Within SCAN, anti-CdI2-type dititanium oxide (uniaxial [1-100] strain of -3%) is found to have an electronic density of states near the Fermi level (within about 0.2 eV) of 0.342 states/eV per atom and a mean magnitude of the group velocity on the Fermi surface of 4.017 10⁵ m/s.

La2TiZnAs2O2 (space group P-4m2) was studied in GAM, where its electronic density of states near the Fermi level (within about 0.2 eV) equals 0.616 states/eV per atom.

Mg2FeCu3 (space group R-3m) was studied in PBEsol (remark: not the ground state), where its electronic density of states near the Fermi level (within about 0.2 eV) equals 0.714 states/eV per atom, its spin polarization near the Fermi level equals -54.02 % and its maximum local spin moment equals 2.339 μ_B.

Within HSE06, LaPdPtGe2 (space group I-4m2) (on the lattice of CaPdPtGe2) is found to have an electronic density of states near the Fermi level (within about 0.2 eV) of 0.419 states/eV per atom.

Within v2-sregTM, YPd2Sn2 (space group I4/mmm) is found to have an electronic density of states near the Fermi level (within about 0.2 eV) of 0.519 states/eV per atom.

Co2HfSi2 (space group I4/mmm) was studied in r2SCAN+rVV10, where its electronic density of states near the Fermi level (within about 0.2 eV) equals 0.436 states/eV per atom.

Within WC, Hf4RuRh (space group P4/mmm) is found to have an electronic density of states near the Fermi level (within about 0.2 eV) of 0.737 states/eV per atom.

W8Re (space group I4/mmm) was studied in HSE12s, where its electronic density of states near the Fermi level (within about 0.2 eV) equals 0.442 states/eV per atom.

Within r2SCAN+rVV10, W3Se4Te2 (space group Cm) (at p = 4.5 GPa) is found to have an electronic density of states near the Fermi level (within about 0.2 eV) of 0.404 states/eV per atom.

Within r2SCAN, CoAg5 (space group Cmmm) (remark: not the ground state) is found to have an electronic density of states near the Fermi level (within about 0.2 eV) of 0.289 states/eV per atom, a spin polarization near the Fermi level of -6.65 % and a maximum local spin moment of 2.025 μ_B.

Within r2SCAN, La4PdAg3 (space group Pmm2) ((001) in-plane biaxial strain of +1.5%, no out-of-plane cell relaxation) is found to have an electronic density of states near the Fermi level (within about 0.2 eV) of 0.910 states/eV per atom, a strain energy of 4.120 meV per atom and an average in-plane stress (σxx + σyy)/2 (tensile > 0) of 1.550 GPa.

Within PBEsol+SOC, MoCu3Co2 (space group P-6m2) is found to have an electronic density of states near the Fermi level (within about 0.2 eV) of 0.936 states/eV per atom, a maximum local spin moment of 1.662 μ_B and a maximum absolute local orbital moment of 0.079 μ_B.

Within MS-PBEl, Nb4B2GeSe (space group P-6m2) is found to have an electronic density of states near the Fermi level (within about 0.2 eV) of 0.354 states/eV per atom.

Within r2SCAN+SOC, ZrTi2MoZn2 (space group Cmmm) (uniaxial [001] strain of +1.5%) is found to have an electronic density of states near the Fermi level (within about 0.2 eV) of 0.861 states/eV per atom, a strain energy of 1.144 meV per atom and a uniaxial stress σ (positive in tension) of 1.379 GPa.

Within PBEsol, A15 Cr3Rh (sheared by +3% between the [110] and [001] axes) is found to have an electronic density of states near the Fermi level (within about 0.2 eV) of 1.590 states/eV per atom, a strain energy of 2.768 meV per atom and a tangential stress of 2.414 GPa.

Within PBEsol, MnPd2Al4 (space group R-3m) is found to have an electronic density of states near the Fermi level (within about 0.2 eV) of 0.621 states/eV per atom, a spin polarization near the Fermi level of -65.54 %, a maximum local spin moment of 1.991 μ_B and an element-resolved orbital moment for the most magnetic element of 0.042 μ_B.

Fe4PtPd (space group F-43m) (uniaxial [001] strain of -1%) was studied in LDA, where its electronic density of states near the Fermi level (within about 0.2 eV) equals 0.800 states/eV per atom, its spin polarization near the Fermi level equals -4.08 %, its maximum local spin moment equals 2.163 μ_B, its strain energy equals 1.049 meV per atom and its uniaxial stress σ (positive in tension) equals -2.476 GPa.

Within PBEsol, Mg2Ag3PdAl4 (space group P1) is found to have an electronic density of states near the Fermi level (within about 0.2 eV) of 0.279 states/eV per atom.

Within rVV10, VPd6In (space group P4/mmm) (at p = 5 GPa) is found to have an electronic density of states near the Fermi level (within about 0.2 eV) of 0.581 states/eV per atom, a spin polarization near the Fermi level of 43.74 % and a maximum local spin moment of 0.555 μ_B.

Within r2SCAN, CoPt6In (space group P4/mmm) (under biaxial strain of -0.5% in the (001) plane) (remark: not the ground state) is found to have an electronic density of states near the Fermi level (within about 0.2 eV) of 0.759 states/eV per atom, a spin polarization near the Fermi level of 3.94 %, a maximum local spin moment of 2.354 μ_B, a strain energy of 0.692 meV per atom and an average in-plane stress (σxx + σyy)/2 (tensile > 0) of -1.370 GPa.

Within PBEsol, Rh7Ag (space group Fm-3m) is found to have an electronic density of states near the Fermi level (within about 0.2 eV) of 1.563 states/eV per atom, a G_VRH of 131.0 GPa, an aggregate Young's modulus Y (VRH) of 337.6 GPa, an elastic modulus C11 of 385.9 GPa, an elastic modulus C12 of 206.3 GPa and an elastic modulus C44 of 168.8 GPa.

Within PBEsol, Mn3Fe2Ni2 (space group Imm2) (at 15 GPa) (remark: doubtful) is found to have an electronic density of states near the Fermi level (within about 0.2 eV) of 1.199 states/eV per atom, a spin polarization near the Fermi level of 3.02 % and a maximum local spin moment of 1.539 μ_B.

Within LAK, Au3InBi (space group P3m1) (under biaxial strain of +1% in the (0001) plane) is found to have an electronic density of states near the Fermi level (within about 0.2 eV) of 0.316 states/eV per atom.

Au2SnBi (space group P-6m2) was studied in r2SCAN (remark: doubtful: the average over energy may be far from the value at the Fermi level itself, and can even change the other way), where its electronic density of states near the Fermi level (within about 0.2 eV) equals 0.395 states/eV per atom.